Calculated properties

amorphous SiO2 with 4.1 OH per nm², band of the Si-O stretch of OH bonded to Si (the 3rd highest in wavenumber of 3 such; 2 modes per cell) at the reacting site after the step O-SiHCl2* + H2O → O-SiHCl(OH)* + HCl (earlier: SiHCl3 binds at O-H and loses Cl as HCl), 1.5 nm² cell by rev-vdW-DF2 (remark: one small patch, and a learned potential made the glass; the product may have lower forms) -> mean bond length ⟨r⟩ of the stretching bonds 1.634 Å